DFT results

Q: What does PBEsol on r2SCAN geometries give for Rh-site Ta (Ta<sub>Rh</sub>) in AlRh in Pm-3m?
A: The local magnetic moment on Ta is 0 μ_B.